Simulation summary

Ti3Ga5 (space group Pmmm) by vdW-DF3-opt1 => volume 15.2 Å³ per atom
rhombohedral ordered Mg0.5Zn0.5Se (space group R3m) by HSE06 => theoretical smallest direct gap 2.753 eV
trigonal In2Al4P5As (space group P3m1) by PBEsol+D3(BJ) => hole mass (harmonic mean over directions) 0.307 m_e
tetragonal MgAg2GeSe4 (space group I-42m) by WC (remark: doubtful: the gap is so narrow that the bands may be crossed or inverted) => theoretical band gap 0.13 eV
tetragonal RuPt3 (space group I4/mmm) by PBEsol => phonon-limited resistivity at 300 K 9.7 μΩ cm
tetragonal Ni6Ga4AlSn (space group I4/mmm) by PBEsol+DMFT => largest lasting moment of a d shell in the paramagnet 0.047 μB, largest instantaneous moment of a d shell 0.960 μB, mass enhancement of the quasiparticles 1.181
MgPtAgIn (space group F-43m) by r2SCAN => phonon-limited resistivity at 300 K 7.5 μΩ cm
orthorhombic Al3PSb2 (space group Pmm2) by LDA => theoretical smallest direct gap 0.427 eV